Pb3O4 (lead oxide) in Pbam was studied in HSE06 hybrid DFT, where its calculated band gap equals 2.0 eV. As measured, Pb3O4 (P42/mbc) has a band gap of 2.1 eV (diffuse reflectance spectroscopy). In4Ga2AlAs7 (indium gallium aluminum arsenide) in C2 (+0.8% biaxial strain in the (001) plane) was studied in HSE06 hybrid DFT, where its calculated smallest direct gap equals 0.814 eV, its energy relative to the unstrained cell equals 1.185 meV/atom and its mean in-plane stress, positive in tension equals 0.942 GPa. ScCsSSe in R3m was studied in GGA-PBEsol, where its elastic Debye temperature equals 277.7 K. Rh5Ge (rhodium germanide) in C2/m was studied in rMS-RPBEl, where its density of states within about 0.2 eV of the Fermi level equals 1.114 states/eV per atom. Within HSE06 hybrid DFT, Cu4In2Al2S6TeSe in P1 (at 2 GPa) is found to have a lattice constant a of 6.694 Å, a lattice constant b of 6.756 Å, a lattice constant c of 7.787 Å, a density of 4.672 g/cm³, a mean distance to the nearest neighbour of 2.322 Å and a shortest distance from S to its first shell of neighbours of 2.251 Å. Ca2MnO3 (calcium manganese oxide) in Immm was studied in PBEsol+SOC, where its magnetic moment equals 0.0 μB/atom. ZrTe2 in P63mc was studied in SCAN, where its density of states within about 0.2 eV of the Fermi level equals 0.250 states/eV per atom. Within MACE-MPA-0 (machine-learned potential), intermetallic RhCo3Ag3Pt in P-4m2 is found to have a bulk modulus of 145 GPa. Ti4Pb2O9F2 in C2/m (-2% biaxial strain in the (010) plane) was studied in r2SCAN meta-GGA, where its volume equals 12 Å³/atom. Within GGA-PBEsol, intermetallic Ru2CoAl3 in P4/mmm is found to have a formation energy of -0.6 eV/atom. Ni6AlTe2 (nickel aluminum telluride) in I4mm (+3% uniaxial strain along [001], other dimensions held) was studied in r2SCAN meta-GGA, where its density of states within about 0.2 eV of the Fermi level equals 0.582 states/eV per atom, its energy relative to the unstrained cell equals 5.657 meV/atom and its uniaxial stress, positive in tension equals 4.308 GPa. Within r2SCAN meta-GGA, RaSnF6 (radium tin fluoride) in R-3 is found to have a volume of 15 Å³/atom. Within r2SCAN meta-GGA, intermetallic TiWRu3Al3 in Pmm2 (remark: doubtful: a label or description may not fit the structure that was computed) is found to have a mean distance from the W site to its 14 nearest neighbours of 2.877 Å. Within DFT-LDA, TaW3Se8 in Imm2 (+1.5% uniaxial strain along [100], other dimensions held) is found to have a density of states within about 0.4 eV of the Fermi level of 0.280 states/eV per atom. KZnInCl6 (potassium zinc indium chloride) in P312 was studied in SevenNet-0 (machine-learned potential), where its bulk modulus equals 16 GPa. Within GGA-PBEsol, Mg2SiO4 in P-3m1 is found to have an electron effective mass of 0.40 m_e. Within r2SCAN meta-GGA, intermetallic Hf3NbRh12 in Im-3m (at 6 GPa) is found to have a volume of 15 Å³/atom. Within N12, Y8S3 (yttrium sulfide) in R-3m is found to have a density of states within about 0.4 eV of the Fermi level of 1.056 states/eV per atom. Within GGA-PBEsol, ordered Mg0.2Zn0.8Se0.4Te0.6 in R3m (+2% uniaxial strain along [11-20]) is found to have a hole mass (harmonic mean over directions) of 0.226 m_e, an energy relative to the unstrained cell of 1.825 meV/atom and a uniaxial stress, positive in tension of 1.144 GPa. Sr2IrZn in P21/m was studied in PET-OMat-S (machine-learned potential), where its volume equals 28 Å³/atom. Within CHGNet 0.3.0 (machine-learned potential), TiTaO4 (titanium tantalum oxide) in I-4m2 is found to have a bulk modulus of 114 GPa. Within SevenNet-0 (machine-learned potential), MnNi5Zn6 in Immm is found to have a volume of 12 Å³/atom. K2PdF3Cl in Amm2 was studied in DD-r2SCANH, where its calculated smallest direct gap equals 5.722 eV. Within r2SCAN meta-GGA, intermetallic RhNiZnGa in F-43m (+1.2% biaxial strain in the (110) plane) is found to have a calculated band gap of 0.0 eV. Within r2SCAN meta-GGA, intermetallic ScRhPtSn in I-4m2 is found to have a formation energy of -0.9 eV/atom. Within GGA-PBEsol, Ti2Cu6B (titanium copper boride) in Fm-3m (on the lattice of Ti2Ir6B) is found to have a density of states within about 0.2 eV of the Fermi level of 1.088 states/eV per atom, a spin polarisation near the Fermi level of 16.08 % and a largest spin moment on one atom of 0.714 μB. CuSbS2 in R3m was studied in DFT-LDA, where its calculated band gap equals 0.7 eV. In the lab, CuSbS2 (Pnma) shows a band gap of 1.5 eV (approximate). Within GGA-PBEsol, hexagonal LiO (+1.5% uniaxial strain along [1-100], other dimensions held) is found to have an electron effective mass of 0.90 m_e. Within GGA-PBEsol, La2FeAlO6 (lanthanum iron aluminum oxide) in Fm-3m is found to have a density of states within about 0.2 eV of the Fermi level of 0.481 states/eV per atom, a spin polarisation near the Fermi level of -99.88 % and a largest spin moment on one atom of 0.883 μB. ordered Cu2CaSi0.5Ge0.5S4 in Amm2 was studied in DFT-LDA, where its hole mass (harmonic mean over directions) equals 0.744 m_e. intermetallic PtIn4 in Im-3m was studied in optB88-vdW (remark: without LO-TO splitting), where its highest zone-center phonon equals 176 cm-1. intermetallic Nb2VNi in Ama2 (+1.6% uniaxial strain along [010]) was studied in rev-vdW-DF2, where its density of states within about 0.2 eV of the Fermi level equals 1.379 states/eV per atom.